crystal	case	method	remark	result
the aqueous cleavage of the Si-O bond of Si(OH)3-OSi(OH)F2 (a cluster model of SiO2) by F⁻	3 further explicit waters, etchant at 1 mol/L, associative path	ωB97M-V/C-PCM//B3LYP-D4	this method missed its lab check	free energy of the pre-reaction complex with respect to the isolated reactants at 25 °C -17.6 kJ mol⁻¹; activation free energy from the separated reactants to the first transition state (Si–F bond formation) at 25 °C 20.4 kJ mol⁻¹; ΔG(separated reactants → intermediate adduct) at 25 °C -9.8 kJ mol⁻¹; ΔG of TS2 vs. separated reactants (Si–O cleavage, 25 °C) 20.7 kJ mol⁻¹; Gibbs energy ΔG of the post-reactive complex relative to the reactants at infinite separation (25 °C) -4.4 kJ mol⁻¹
breaking of the Si-O bond in a cluster model of SiO₂, Si(OH)₃-OSiH₃, on reaction with F⁻ in the aqueous phase	2 further explicit waters, etchant at 1 mol/L, associative path	r²SCAN-D4/SMD//B3LYP-D4	this method missed its lab check	free energy of the pre-reaction complex with respect to the isolated reactants at 25 °C -13.1 kJ mol⁻¹; activation free energy from the separated reactants to the first transition state (Si–F bond formation) at 25 °C 17.0 kJ mol⁻¹; ΔG(separated reactants → intermediate adduct) at 25 °C 5.3 kJ mol⁻¹; ΔG of TS2 vs. separated reactants (Si–O cleavage, 25 °C) 32.8 kJ mol⁻¹; Gibbs energy ΔG of the post-reactive complex relative to the reactants at infinite separation (25 °C) -1.3 kJ mol⁻¹
breaking of the Zr-O bond in a cluster model of ZrO₂, ZrF₃-OZr(OH)₃, on reaction with F⁻ in the aqueous phase	3 further explicit waters, etchant at 1 mol/L, a path on which the metal first binds the new group	ωB97M-V/SMD//B3LYP-D4	this method missed its lab check; includes the metal's uptake of water; the metal may hold too few waters; forms with a further bridge, which can be much lower, were left out	free energy of the pre-reaction complex with respect to the isolated reactants at 25 °C -76.7 kJ mol⁻¹; activation free energy from the separated reactants to the first transition state (Zr–F bond formation) at 25 °C -58.2 kJ mol⁻¹; Gibbs energy with respect to the infinitely separated reactants of the intermediate with the bond intact and a new group other than water coordinated to the metal at 25 °C -144.7 kJ mol⁻¹; ΔG of TS2 vs. separated reactants (Zr–O cleavage, 25 °C) -75.5 kJ mol⁻¹; Gibbs energy ΔG of the post-reactive complex relative to the reactants at infinite separation (25 °C) -98.5 kJ mol⁻¹
the aqueous cleavage of the Si-N bond of Si(NH2)3-NHSi(CH3)3 (a cluster model of SiCN) by acid hydrolysis with H3O⁺	3 further explicit waters, etchant at 1 mol/L, associative path	LC-ωPBE-D3(BJ)/SMD//B3LYP-D4	this method missed its lab check	free energy of the pre-reaction complex with respect to the isolated reactants at 25 °C -31.3 kJ mol⁻¹; activation free energy from the separated reactants to the first transition state (Si–O bond formation) at 25 °C -15.2 kJ mol⁻¹; G(first intermediate, adduct) − G(separated reactants) at 25 °C -21.3 kJ mol⁻¹; ΔG(separated reactants → TS2) at 25 °C (H transfer) -8.1 kJ mol⁻¹; ΔG(separated reactants → adduct Int2) at 25 °C -8.4 kJ mol⁻¹; free energy of the third transition state (2 hydrogen transfers) relative to the isolated reactants at 25 °C -8.7 kJ mol⁻¹
aqueous TiF₃-OTi(OH)₃ + HF₂⁻ reaction (Ti–O cleavage, TiO₂ cluster model)	3 further explicit waters, etchant at 1 mol/L, a path on which the metal first binds the new group	r²SCAN-D4/SMD//B3LYP-D4	this method missed its lab check; includes the metal's uptake of water; the metal may hold too few waters; forms with a further bridge, which can be much lower, were left out	free energy of the pre-reaction complex with respect to the isolated reactants at 25 °C -39.9 kJ mol⁻¹; relative Gibbs energy of TS1 (Ti-F bond forming and H transfer, 25 °C, separated reactants taken as zero) -15.2 kJ mol⁻¹; G_rel of the 1st intermediate (intact bond, new metal-bound group other than H2O, T = 25 °C, referenced to separated reactants) -61.1 kJ mol⁻¹; Gibbs energy change from the separated reactants to transition state 2 (formation of the Ti–F bond accompanied by hydrogen transfer) at 25 °C -41.3 kJ mol⁻¹; ΔG(separated reactants → Int2) at 25 °C, with the bond still intact and a new ligand other than water on the metal -79.0 kJ mol⁻¹; free energy of the third activated complex (H transfer) relative to the sum of the individual reactant free energies at 25 °C -74.1 kJ mol⁻¹
aqueous cleavage of the Ti-N bond of Ti(OH)3-NHTi(OH)3 (a cluster model of the oxidised surface of a nitride of Ti) by two HF	3 further explicit waters, etchant at 1 mol/L, its parts already together, a path on which the metal first binds the new group	ωB97M-V/C-PCM//B3LYP-D4	this method missed its lab check; includes the metal's uptake of water; the metal may hold too few waters; forms with a further bridge, which can be much lower, were left out	free energy of the pre-reaction complex with respect to the isolated reactants at 25 °C -36.8 kJ mol⁻¹; relative Gibbs energy of TS1 (Ti-F bond forming and H transfer, 25 °C, separated reactants taken as zero) -39.3 kJ mol⁻¹; G_rel of the 1st intermediate (intact bond, new metal-bound group other than H2O, T = 25 °C, referenced to separated reactants) -72.8 kJ mol⁻¹; Gibbs free energy of TS2 (Ti–F bond formation) relative to the separated reactants at 25 °C -64.9 kJ mol⁻¹; ΔG(separated reactants → Int2) at 25 °C, with the bond still intact and a new ligand other than water on the metal -106.5 kJ mol⁻¹; Gibbs energy ΔG of the post-reactive complex relative to the reactants at infinite separation (25 °C) -140.0 kJ mol⁻¹
Si–O scission (cluster: Si(CH₃)(OH)₂-OH, model for: low-k OSG, etchant: H₃PO₄, solvent: water)	3 further explicit waters, etchant at 1 mol/L, associative path	LC-ωPBE-D3(BJ)/SMD//B3LYP-D4	this method missed its lab check	free energy of the pre-reaction complex with respect to the isolated reactants at 25 °C 16.6 kJ mol⁻¹; relative Gibbs energy of TS1 (Si-O bond forming and H transfer, 25 °C, separated reactants taken as zero) 74.9 kJ mol⁻¹; G(first intermediate, adduct) − G(separated reactants) at 25 °C 51.2 kJ mol⁻¹; ΔG(separated reactants → adduct Int2) at 25 °C 60.5 kJ mol⁻¹; Gibbs energy ΔG of the post-reactive complex relative to the reactants at infinite separation (25 °C) 7.1 kJ mol⁻¹
Si-O bond breaking by aqueous N(CH₃)₄⁺ OH⁻ etchant in the Si(CH₃)(OH)₂-OSiH₃ cluster model of low-k carbon-doped oxide	3 further explicit waters, etchant at 1 mol/L, its parts already together, associative path	r²SCAN-D4/SMD//B3LYP-D4	this method missed its lab check	free energy of the pre-reaction complex with respect to the isolated reactants at 25 °C -21.6 kJ mol⁻¹; activation free energy from the separated reactants to the first transition state (Si–O bond formation) at 25 °C 41.1 kJ mol⁻¹; ΔG(separated reactants → intermediate adduct) at 25 °C 28.1 kJ mol⁻¹; ΔG of TS2 vs. separated reactants (Si–O cleavage, 25 °C) 32.5 kJ mol⁻¹; Gibbs energy ΔG of the post-reactive complex relative to the reactants at infinite separation (25 °C) -32.4 kJ mol⁻¹
breaking of the silicon-silicon bond in SiH₂(SiH₃)-SiH₃ (a molecular model of silicon) by the H₂F₃⁻ ion in water	3 further explicit waters, etchant at 1 mol/L, associative path	PBE0-D3(BJ)/SMD//B3LYP-D4	this method missed its lab check	free energy of the pre-reaction complex with respect to the isolated reactants at 25 °C 30.3 kJ mol⁻¹; Gibbs free energy of the first transition state (Si-F bond formation and 2 H transfers) relative to the separated reactants at 25 °C 73.6 kJ mol⁻¹; ΔG(separated reactants → intermediate adduct) at 25 °C 68.4 kJ mol⁻¹; relative Gibbs energy of TS2 at 25 °C (Si-Si bond cleavage and 2 H transfers, separated reactants = 0) 107.0 kJ mol⁻¹; Gibbs energy ΔG of the post-reactive complex relative to the reactants at infinite separation (25 °C) -28.9 kJ mol⁻¹
aqueous Si(OH)₂F-OSiH₃ + NH₂O⁻ reaction (Si–O cleavage, SiO₂ cluster model)	3 further explicit waters, etchant at 1 mol/L, associative path	PBE0-D3(BJ)/SMD//B3LYP-D4	this method missed its lab check	free energy of the pre-reaction complex with respect to the isolated reactants at 25 °C -43.3 kJ mol⁻¹; activation free energy from the separated reactants to the first transition state (Si–O bond formation) at 25 °C -0.8 kJ mol⁻¹; ΔG(separated reactants → intermediate adduct) at 25 °C -25.2 kJ mol⁻¹; ΔG of TS2 vs. separated reactants (Si–O cleavage, 25 °C) 26.5 kJ mol⁻¹; Gibbs energy ΔG of the post-reactive complex relative to the reactants at infinite separation (25 °C) -19.9 kJ mol⁻¹
aqueous cleavage of the Si-H bond of Si-H at a corner of a ten-atom cage cut from silicon and capped with H, as on a (111) face (a cluster model of silicon) by HF2⁻	3 further explicit waters, etchant at 1 mol/L, associative path	LC-ωPBE-D3(BJ)/SMD//B3LYP-D4	this method missed its lab check	free energy of the pre-reaction complex with respect to the isolated reactants at 25 °C 29.9 kJ mol⁻¹; Gibbs free energy of the first transition state (Si-F bond formation and 2 H transfers) relative to the separated reactants at 25 °C 80.8 kJ mol⁻¹; ΔG(separated reactants → intermediate adduct) at 25 °C 75.7 kJ mol⁻¹; Gibbs energy change from the separated reactants to transition state 2 (Si–H bond scission accompanied by hydrogen transfer) at 25 °C 135.5 kJ mol⁻¹; Gibbs energy ΔG of the post-reactive complex relative to the reactants at infinite separation (25 °C) 5.5 kJ mol⁻¹
oxidation of the Ge–Si bond in the SiGe cluster model Ge(SiH₃)(OH)₂-SiH₃ by Br₂ in aqueous solution	3 further explicit waters, etchant at 1 mol/L, one-step oxidation	ωB97M-V/SMD//B3LYP-D4	this method missed its lab check	free energy of the pre-reaction complex with respect to the isolated reactants at 25 °C 24.2 kJ mol⁻¹; Gibbs free energy of the transition state (Ge–Br and Si–Br formation, Ge–Si and Br–Br cleavage) relative to the separated reactants at 25 °C 89.2 kJ mol⁻¹; Gibbs energy ΔG of the post-reactive complex relative to the reactants at infinite separation (25 °C) -286.0 kJ mol⁻¹
the aqueous cleavage of the Ge-H bond of Ge(GeH3)2(OH)-H (a cluster model of germanium) by water	3 further explicit waters, in pure water, direct path with no adduct	r²SCAN-D4/SMD//B3LYP-D4	this method missed its lab check	free energy of the pre-reaction complex with respect to the isolated reactants at 25 °C 9.5 kJ mol⁻¹; Gibbs energy of activation Δ‡G from separated reactants (germanium–oxygen bond formation, germanium–hydrogen bond cleavage and 3 hydrogen transfers, T = 25 °C) 134.7 kJ mol⁻¹; Gibbs energy ΔG of the post-reactive complex relative to the reactants at infinite separation (25 °C) -7.1 kJ mol⁻¹
the aqueous cleavage of the Al-N bond of Al(OH)2(H2O)-NHAl(OH)2(H2O) (a cluster model of AlN) by water	3 further explicit waters, in pure water, hydrolysis	PBE0-D3(BJ)/SMD//B3LYP-D4	this method missed its lab check; includes the metal's uptake of water; the metal may hold too few waters; forms with a further bridge, which can be much lower, were left out	free energy of the pre-reaction complex with respect to the isolated reactants at 25 °C -11.1 kJ mol⁻¹; Gibbs free energy of activation for Al–N bond cleavage at 25 °C relative to the separated reactants 46.2 kJ mol⁻¹; Gibbs energy ΔG of the post-reactive complex relative to the reactants at infinite separation (25 °C) -54.9 kJ mol⁻¹
aqueous cleavage of the Si-N bond of Si(OPO(OH)2)(OH)2-NHSiH3 (a cluster model of nitride in phosphoric acid) by H3PO4	3 further explicit waters, etchant at 1 mol/L, associative path	PBE0-D3(BJ)/SMD//B3LYP-D4	this method missed its lab check	free energy of the pre-reaction complex with respect to the isolated reactants at 25 °C -17.3 kJ mol⁻¹; Gibbs free energy of the first transition state (Si-O bond formation and 2 H transfers) relative to the separated reactants at 25 °C -2.2 kJ mol⁻¹; ΔG(separated reactants → intermediate adduct) at 25 °C -38.3 kJ mol⁻¹; ΔG of TS2 vs. separated reactants (Si–N cleavage, 25 °C) -10.6 kJ mol⁻¹; Gibbs energy ΔG of the post-reactive complex relative to the reactants at infinite separation (25 °C) -84.2 kJ mol⁻¹
aqueous-phase Si–O bond scission via O-attack of NH₂OH on the SiO₂ model cluster Si(OH)₂F-OSiH₃	3 further explicit waters, etchant at 1 mol/L, associative path	r²SCAN-D4/SMD//B3LYP-D4	this method missed its lab check	free energy of the pre-reaction complex with respect to the isolated reactants at 25 °C 4.8 kJ mol⁻¹; activation free energy from the separated reactants to the first transition state (Si–O bond formation) at 25 °C 31.0 kJ mol⁻¹; G(first intermediate, adduct) − G(separated reactants) at 25 °C 9.3 kJ mol⁻¹; ΔG(separated reactants → TS2) at 25 °C (H transfer) 56.8 kJ mol⁻¹; ΔG(separated reactants → adduct Int2) at 25 °C 60.5 kJ mol⁻¹; free energy at 25 °C of the third activated complex (cleavage of the Si-O bond) with the separated reactants taken as zero 70.3 kJ mol⁻¹